Computed values

monoclinic CuWO3F2 in P21/m, no. 11 by r²SCAN => mean on site force constant (Cu) 224 N/m, mean on site force constant (W) 843 N/m, mean on site force constant (O) 313 N/m, mean on site force constant (F) 121 N/m
monoclinic Gd2W2O9 in P21/c, no. 14 by r²SCAN => mean on site force constant (Gd) 179 N/m, mean on site force constant (W) 739 N/m, mean on site force constant (O) 243 N/m